the gas-phase abstraction Sc(acac)3 + H → Sc(CH3C(O)CHC(CH2)O)(acac)2 + H2, acac: acetylacetonate; ωB97X-D3(BJ); entropy of the doublet transition state relative to the separated reactants at 298 K and 1 bar -83.4 J/(mol K); zero-point vibrational energy contribution to the enthalpy of activation from separated reactants along the doublet path -6.7 kJ/mol
gas-phase abstraction reaction of TaF$_5$ with GeH$_3$ to give TaF$_4$ and GeH$_3$F; ωB97X-D3(BJ); entropy of the doublet transition state relative to the separated reactants at 298 K and 1 bar -144.3 J/(mol K); zero-point vibrational energy contribution to the enthalpy of activation from separated reactants along the doublet path 7.1 kJ/mol
gas-phase reaction WCl$_5$ + H$_2$O$_2$ → W(OOH)Cl$_4$ + HCl; ωB97X-D3(BJ); entropy of the doublet transition state relative to the separated reactants at 298 K and 1 bar -162.7 J/(mol K); zero-point vibrational energy contribution to the enthalpy of activation from separated reactants along the doublet path -8.6 kJ/mol
gas-phase protolysis Pt(MeCp)(CH3)2(OH) + H2O → Pt(MeCp)(CH3)(OH)2 + CH4; ωB97X-D3(BJ); entropy of activation at 298 K and 1 bar (singlet pathway, from separated reactants) -157.6 J/(mol K); zero-point energy of the singlet transition state relative to the separated reactants -3.7 kJ/mol
gas-phase reaction BBr$_3$ + CH$_3$CH(CH$_3$)OH → BBr$_2$OCH(CH$_3$)$_2$ + HBr; ωB97X-D3(BJ); entropy of activation at 298 K and 1 bar (singlet pathway, from separated reactants) -173.4 J/(mol K); zero-point energy of the singlet transition state relative to the separated reactants -7.3 kJ/mol
gas-phase reaction SiBr$_3$OCH$_3$ + CH$_3$OH → SiBr$_2$(OCH$_3$)$_2$ + HBr; ωB97X-D3(BJ); entropy of activation at 298 K and 1 bar (singlet pathway, from separated reactants) -180.8 J/(mol K); zero-point energy of the singlet transition state relative to the separated reactants 4.5 kJ/mol
gas-phase reaction TaH$_2$(CH$_3$O)$_3$ + H$_2$ → TaH$_3$(CH$_3$O)$_2$ + CH$_3$OH; ωB97X-D3(BJ); entropy of activation at 298 K and 1 bar (singlet pathway, from separated reactants) -130.1 J/(mol K); zero-point energy of the singlet transition state relative to the separated reactants 13.4 kJ/mol
the gas-phase abstraction Ti(CH3)Cl3 + CH3 → Ti(CH3)Cl2 + CH3Cl; ωB97X-D3(BJ); entropy of the doublet transition state relative to the separated reactants at 298 K and 1 bar -114.7 J/(mol K); zero-point vibrational energy contribution to the enthalpy of activation from separated reactants along the doublet path 9.7 kJ/mol